DFT results

AlN, Mg_Al–v_Al, charge -1, spin 3/2, about Cs symmetry, nucleus: Al with 4 N at 1.87 to 1.89 Å, 3.74 Å from the atom with the most spin, mean of 2 alike by DFT-HSE06 → quadrupole coupling constant CQ(²⁷Al) -3.27 MHz, η 0.79, atomic spin population (Voronoi partitioning) -0.001 electrons, atomic s spin population ρs (PAW sphere) -0.003 electrons, atomic p spin population ρp (PAW sphere) -0.005 electrons, d-orbital spin population in the atom's PAW sphere 0.004 electrons
alpha-Al2O3 (space group R-3c), Ga on Al's site next to Y on Al's site, charge -1, spin 1/2, about C1 symmetry, nucleus: Al with 6 O at 1.70 to 2.05 Å, 3.82 Å from the atom with the most spin by DFT-HSE06 (remark: this charge is never the stable one) → quadrupole coupling constant CQ(²⁷Al) -13.8 MHz, η 0.19, atomic spin population (Voronoi partitioning) 0.005 electrons, atomic s spin population ρs (PAW sphere) 0.003 electrons, atomic p spin population ρp (PAW sphere) 0.002 electrons, d-orbital spin population in the atom's PAW sphere 0.002 electrons